Calculated properties

At the PBEsol level, a neutral Pd-on-Ta antisite in TaNb6Pd (I4/mmm) (32-atom cell, from the pure elements) shows a defect formation energy of -0.49 eV.
According to HSE06, neutral interstitial Sr in Sr₄YSe₅ (I4/m) (30-atom supercell, referenced to the pure elements) (remark: doubtful: it includes the strain energy of another functional's geometry) has a defect formation energy of 5.05 eV.
At the mBEEF level, a neutral missing Si atom (next to 3 Co and 6 V) in VCoSi (P6̄2m) (27-atom supercell, referenced to the pure elements) (remark: doubtful: it includes the strain energy of another functional's geometry) shows a defect formation energy of 3.50 eV.
According to r2SCAN+D3(BJ), a neutral missing Hf atom in HfAt₄ (P1̄) (30-atom supercell, Hf-rich conditions) has a defect formation energy of 4.49 eV.
At the HSE06 level, a neutral Sb-on-Rh antisite (11-fold site) in SrRh6SbAs3 (P-6m2) (33-atom cell, from the pure elements) (remark: doubtful: it includes the strain energy of another functional's geometry) shows a defect formation energy of 2.94 eV.
At the PET-OMat-S (machine-learned potential) level, a neutral missing Ga atom in TiNbGaC (P6₃mc) (32-atom supercell, referenced to the pure elements) shows a defect formation energy of 2.69 eV.
At the OFR2 level, a neutral missing Sb atom (4-fold site) in Sr₂LaRh₄Sb₃ (P4̄m2) (30-atom supercell, referenced to the pure elements) (remark: doubtful: it includes the strain energy of another functional's geometry) shows a defect formation energy of 3.24 eV.
At the r²SCAN level, a neutral In vacancy (next to 2 In and 4 Sb) in In6AsSb5 (P4mm) (24-atom cell, from the pure elements) (remark: doubtful: it includes the strain energy of another functional's geometry) shows a defect formation energy of -0.13 eV.